Computed values

PbPS3, sheet; HSE06@PBE; E_vac − E_CBM: 3.59 eV
BiSb3Te6, sheet; PBE; E_vac − E_CBM: 3.93 eV
HSnPO₃, ultrathin sheet, in-plane uniaxial ε = +1.5%, ⊥ shortest lattice translation; r2SCAN; E_vac − E_CBM: 1.79 eV
WSSe, ultrathin sheet; r2SCAN (remark: doubtful); E_vac − E_CBM: 4.02 eV
HfS₂, ultrathin sheet; PBE; E_vac − E_CBM: 5.09 eV
BiInSe2Te, sheet, -0.5% biaxial strain in its plane; PBEsol (remark: doubtful); E_vac − E_CBM: 4.85 eV
BiSbSeTe₂, ultrathin sheet; PBEsol (remark: doubtful); E_vac − E_CBM: 4.45 eV
SbP, ultrathin sheet, +3% in-plane biaxial strain; revPBE+SOC (remark: doubtful); E_vac − E_CBM: 4.02 eV
SnSe, ultrathin sheet; PBE; E_vac − E_CBM: 3.35 eV
PbSnO2, sheet, +0.5% uniaxial strain in its plane, at right angles to a shortest lattice vector; MS2; E_vac − E_CBM: 2.23 eV
ordered ScInSe₀.₅Te₂.₅, ultrathin sheet; PBE (remark: doubtful); E_vac − E_CBM: 5.18 eV
NiO₈Cl₂, ultrathin sheet; RPBE+U; E_vac − E_CBM: 4.48 eV
AsSbSe₃, ultrathin sheet; PBEsol (remark: doubtful); E_vac − E_CBM: 4.67 eV
CdTeMoO₆, ultrathin sheet, uniaxially strained in-plane by +3%, normal to a shortest lattice vector, remaining dimensions unchanged; PBEsol; E_vac − E_CBM: 4.82 eV
PtSe₂, ultrathin sheet, cell parameters taken from PtS₂; PBEsol; E_vac − E_CBM: 4.32 eV
MoTe₂, ultrathin sheet; HSE06@PBE; E_vac − E_CBM: 3.29 eV
GeSe, ultrathin sheet, cell parameters taken from GeS; HSE06@PBE; E_vac − E_CBM: 3.45 eV
Sn₂GeMgO₄, ultrathin sheet, uniaxially strained by +1.6% along a shortest lattice vector; r²SCAN+rVV10 (remark: doubtful); E_vac − E_CBM: 2.13 eV
BiSbTe₃, ultrathin sheet; PBEsol; E_vac − E_CBM: 4.39 eV
Bi₆SSe₄Te₄, ultrathin sheet; WC (remark: doubtful); E_vac − E_CBM: 4.98 eV
HgSbSeS₂, ultrathin sheet, +3.2% in-plane biaxial strain; PBEsol; E_vac − E_CBM: 4.83 eV
Cd2SSe, sheet; optB88-vdW (remark: doubtful); E_vac − E_CBM: 4.92 eV
SnPt2Se6, sheet; PBEsol; E_vac − E_CBM: 4.43 eV
MnCl₂, ultrathin sheet; HSE06; E_vac − E_CBM: 3.08 eV
MgCdCl4, sheet, +2% uniaxial strain in its plane, at right angles to a shortest lattice vector; HSE06; E_vac − E_CBM: 3.06 eV
MoW₂S₃Se₃, ultrathin sheet; rVV10 (remark: doubtful); E_vac − E_CBM: 4.24 eV
GeO, sheet; r2SCAN; E_vac − E_CBM: 2.86 eV
ordered TlGaS₀.₅Se₁.₅, ultrathin sheet; HSE06 (remark: doubtful); E_vac − E_CBM: 5.14 eV
MoS₃, ultrathin sheet, uniaxially strained by -0.75% along a shortest lattice vector; PBE (remark: doubtful: the cells may differ in a second way, such as a distortion that only some of them made, so their differences needn't come from the stated change); E_vac − E_CBM: 5.38 eV
BeSiCTe, ultrathin sheet; PBE+D3(BJ) (remark: doubtful); E_vac − E_CBM: 4.30 eV
LaOBiS₂, ultrathin sheet, +1% in-plane biaxial strain; r²SCAN+rVV10; E_vac − E_CBM: 4.35 eV
InSe, sheet, +0.5% biaxial strain in its plane; PBE; E_vac − E_CBM: 4.56 eV